Calculated properties

Formula & Symmetry & System & Theory & Remark & Energy of formation [eV per atom] & experiment \\
\hline
ZnIr3V2 & P4/mmm & - & r²SCAN & - & -0.49 & - \\
ZnCdSn2As4 & I-4 & - & GGA-PBEsol & - & -0.12 & - \\
Ga4CdO7 & C2/c & - & r²SCAN & - & -1.94 & - \\
In3Pt2RhLa3 & P-62m & - & r²SCAN & - & -1.02 & - \\
VGa2Al8 & P-1 & - & LDA & doubtful: it includes the strain energy of another functional's geometry & -0.06 & - \\
AgAuZr6 & I4/mmm & - & PET-OMat-S (machine-learned potential) & - & -0.20 & - \\
CrMoW2C3N & P1 & - & HSE & doubtful: it includes the strain energy of another functional's geometry & 0.05 & - \\
InAl3As2Sb2 & R3m & - & LDA & doubtful: it includes the strain energy of another functional's geometry & -0.25 & - \\
L12 ZnCu3 & - & - & AM05 & doubtful: it includes the strain energy of another functional's geometry & -0.07 & ZnCu3 (phase not stated): formation enthalpy -30.1 kJ/mol (298 K) \\
AsP & C2/m & - & vdW-DF & doubtful: it includes the strain energy of another functional's geometry & 0.09 & - \\
CuAlSe2 (copper aluminium diselenide) & P42/m & - & LDA & doubtful: it includes the strain energy of another functional's geometry & -0.45 & - \\
NiCoZr2Ge2 & Pmc21 & - & PET-OMat-S (machine-learned potential) & - & -0.74 & - \\
ordered GaTe0.5Se0.5 & C2/m & - & HSE06+D3(BJ) & doubtful: it includes the strain energy of another functional's geometry & -0.51 & - \\
PdCsO6I & P312 & - & HSE & doubtful & -0.59 & - \\
TiMg2SiN4 & Pmn21 & - & GGA-PBEsol & - & -1.29 & - \\
Ga2CuAu3 & Pmmn & - & PET-MAD-S 1.6 (machine-learned potential) & - & -0.12 & - \\
Ti4Ni5Ag3Al4 & P-43m & - & LDA & doubtful: it includes the strain energy of another functional's geometry & -0.40 & - \\
orthorhombic ruthenium diboride & - & - & r²SCAN & - & -0.31 & - \\
ZnBe3SeTe3 & Pmm2 & - & HSE & - & -0.58 & - \\
La2SeSTe4 & Amm2 & - & r²SCAN & doubtful: it includes the strain energy of another functional's geometry & -1.45 & - \\
RbBiF6 (rubidium hexafluorobismuthate) & R-3 & - & r²SCAN & - & -2.40 & - \\
SnPbSSe & Pm & 2D form, 1-layer slab & GAM & doubtful: it includes the strain energy of another functional's geometry & -0.32 & - \\
Sn2VTi2S10 & C2/m & 2D form, 1-layer slab & LDA & doubtful: it includes the strain energy of another functional's geometry & -0.93 & - \\
ZnCoMn2 & F-43m & - & GGA-PBEsol & doubtful & 0.04 & - \\
HfZr5FeAs2 & Amm2 & - & r²SCAN & - & -0.68 & - \\
PtTa3 & Pm-3n & - & GGA-PBEsol & - & -0.41 & - \\
CaSe2O5 & C2/c & - & r²SCAN & - & -1.56 & - \\
double perovskite NbLuSr2O6 & - & - & GGA-PBEsol & - & -3.19 & - \\
ZrHf2Ba2O8 & C2/m & - & GGA-PBEsol & - & -3.43 & - \\
MoNbSe3Te & Pmn21 & 2D form, 1-layer slab & MS-PBEl & doubtful: it includes the strain energy of another functional's geometry & -0.61 & - \\
SnNiCoZr & F-43m & - & TM & doubtful: it includes the strain energy of another functional's geometry & -0.49 & - \\
Mg2CoAs2O8 & P-1 & - & GGA-PBEsol & - & -1.71 & - \\